Simulation summary

## La₆BiSe₃ (space group P2₁/m)
r2SCAN results
formation energy: -1.5 eV per atom

## Sc2S3-type lutetium(III) selenide
r2SCAN results
formation energy: -2.1 eV per atom

## K₃SbO₄ (space group P2/c)
r2SCAN results
formation energy: -1.7 eV per atom

## Ca₃PdCu (space group P2₁/m)
r2SCAN results
formation energy: -0.3 eV per atom

## BaEuO₂ (space group R3̄m)
r2SCAN results
formation energy: -2.9 eV per atom

## Ti₃ZnN (space group Cmcm)
r2SCAN results
formation energy: -1.0 eV per atom

## Cs₁₆Ag₇Nd₈SnBr₄₈ (space group Fm3̄m)
PBEsol results
formation energy: -1.5 eV per atom

## ReAl (space group P4/nmm)
r2SCAN results
formation energy: -0.4 eV per atom

## LuBi₇Ge₆O₂₄ (space group R3)
r²SCANh results
formation energy: -1.7 eV per atom

## WO₂ClF (space group Cc)
r²SCAN+D4 results
formation energy: -2.2 eV per atom

## Cd₂SeS (space group I4̄2d)
r²SCAN+rVV10 results
formation energy: -0.8 eV per atom

## SrCa6O(PO4)4 (space group R-3m)
r2SCAN results
formation energy: -3.2 eV per atom

## perovskite SmVO₃
r²SCAN+U results
formation energy: -3.3 eV per atom

## Ba₂YAg₅S₆ (space group C2/m)
r²SCAN+rVV10 results
formation energy: -1.2 eV per atom

## Li₂Cr₃TiO₈ (space group C2/m)
HSE06 results
formation energy: -2.4 eV per atom

## KPtSn3 (space group I4mm)
r2SCAN results
formation energy: -0.4 eV per atom

## V6C5 (space group P3112)
r2SCAN results
formation energy: -0.7 eV per atom

## Sr₉Pb₃O₂ (space group P3̄m1)
r2SCAN results
formation energy: -1.3 eV per atom

## GeAsSe (space group Pnna)
HSE06+D3 results
formation energy: -0.2 eV per atom

## tristrontium aluminate (Sr₃Al₂O₆) (space group R3̄)
r2SCAN results
formation energy: -3.2 eV per atom
measured: Sr3Al2O6 (Pa-3): formation enthalpy -844.79 kcal/mol (298 K)

## Zn₄Fe₄Rh₃SbO₁₆ (space group C2/m)
HSE06 results
formation energy: -1.4 eV per atom

## BaPtSn₃ (space group Cmmm)
r²SCAN+rVV10 results
formation energy: -0.7 eV per atom

## Sr₁₁MgV₂₄O₇₂ (space group Pm)
r2SCAN results
formation energy: -2.8 eV per atom

## Bi4Ge5IrO18 (space group Pm)
r2SCAN results
formation energy: -1.4 eV per atom

## Ca₂Ni₃Ga₅ (space group Ibam)
r2SCAN results
formation energy: -0.5 eV per atom

## Ta₃O₆N (space group Cm)
HSE06 results
formation energy: -2.7 eV per atom

## La₁₆CoCu₁₅Sb₃₂ (space group I4̄2m)
r²SCAN+rVV10 results
formation energy: -0.8 eV per atom

## Ba₈CdNi₇F₃₂ (space group P1)
r²SCAN+U results
formation energy: -3.3 eV per atom

## Ca8Y7Bi8AlSe32 (space group Cm)
r2SCAN results
formation energy: -1.5 eV per atom

## tetraarsenic trisulfide (As₄S₃) (space group R3̄m)
r²SCAN+rVV10 results
formation energy: -0.1 eV per atom

## HgMnAl₄Se₈ (space group P4̄)
r2SCAN results
formation energy: -0.9 eV per atom

## MgCd₃Te₄ (space group Amm2)
HSEsol results
formation energy: -0.7 eV per atom